Computed values

compound, symmetry, theory, mean atomic volume [Å^3/atom]
Al2Ga3P2Sb3, "I-4m2, no. 119", HSE06, 25.3